Y3Ru in Pnma, No. 62, (010) facet, 4.5-Å-thick slab / PBEsol / surface energy γ 0.99 J m⁻²